Calculations on AuGa$_4$Ir$_3$La$_2$ [No. 115] with r2SCAN yield a heat of formation of -0.75 eV/atom.
With r2SCAN, we obtain for CaMg$_{14}$Si [No. 38] an ε$_1$ at 633 nm of -28 and an optical dielectric constant (imaginary part, 633 nm) of 14.
With r2SCAN, we obtain for Al$_2$Ba$_3$Pd$_4$ [No. 12] an ε$_1$ at 633 nm of -4.8 and an optical dielectric constant (imaginary part, 633 nm) of 9.7.
Calculations on Ga$_3$Ir$_2$Ru [No. 65] with r2SCAN yield an interband contribution to ε$_2$ at 3 eV of 13 and an interband contribution to ε$_2$ at 5 eV of 6.9.
Calculations on F$_8$Na$_2$SrZr [No. 82] with r2SCAN yield a V$_{zz}$(Sr) of -0.29 ×10²¹ V/m², a Sr quadrupolar asymmetry parameter η$_Q$ of 0.00, a magnitude of the Sr quadrupole coupling constant of 2.13 MHz, a maximum strontium nuclear quadrupole resonance (NQR) frequency of 0.355 MHz, a V$_{zz}$(Zr) of -3.33 ×10²¹ V/m² and a Zr quadrupolar asymmetry parameter η$_Q$ of 0.00.
With r2SCAN, we obtain for Cu$_2$InSn [No. 25] a V/N of 18.6 Å³/atom.
Calculations on C8H11BF4N6O2 [P-1] with r2SCAN+rVV10 yield an O 2p electron count per atom (filled states) of 4.7, a normalized first moment of the occupied O 2p projected density of states about the VBM of -3.37 eV, a N 2p electron count per atom (filled states) of 3.7, a normalized first moment of the occupied N 2p projected density of states about the VBM of -5.33 eV, a F 2p electron count per atom (filled states) of 5.6 and a normalized first moment of the occupied F 2p projected density of states about the VBM of -4.31 eV.
Calculations on Na2BiSbS4 [P2/m] with r2SCAN yield a Bi 6s electron count per atom (filled states) of 2.0, a normalized first moment of the occupied Bi 6s projected density of states about the VBM of -9.97 eV, a Bi 6p electron count per atom (filled states) of 2.1, a Sb 5s electron count per atom (filled states) of 2.0, a normalized first moment of the occupied Sb 5s projected density of states about the VBM of -7.72 eV and a Sb 5p electron count per atom (filled states) of 2.2.
Calculations on Rb3NaCr2O8 [P-3m1] with r2SCAN yield a V$_{zz}$(Na) of -0.43 ×10²¹ V/m², a Na quadrupolar asymmetry parameter η$_Q$ of 0.00, a magnitude of the Na quadrupole coupling constant of 1.07 MHz, a maximum sodium nuclear quadrupole resonance (NQR) frequency of 0.536 MHz, a V$_{zz}$(Cr) of -1.30 ×10²¹ V/m² and a Cr quadrupolar asymmetry parameter η$_Q$ of 0.00.
With r2SCAN, we obtain for GaLa$_2$Pt$_3$Zn$_4$ [No. 115] a worst-axis ρ$_{0λ}$ of 36.3 ×10⁻¹⁶ Ω m².
Calculations on KCmMo$_2$O$_8$ [No. 82] with r2SCAN yield a magnitude of the Cm spin magnetic moment with spin-orbit coupling of 6.37 μ_B.
Calculations on AlGeW [No. 43] with r2SCAN yield a V$_{zz}$(W) of -14.2 ×10²¹ V/m², a W quadrupolar asymmetry parameter η$_Q$ of 0.29, a V$_{zz}$(Al) of -2.63 ×10²¹ V/m², an Al quadrupolar asymmetry parameter η$_Q$ of 0.19, a magnitude of the Al quadrupole coupling constant of 9.33 MHz and a maximum aluminum nuclear quadrupole resonance (NQR) frequency of 2.78 MHz.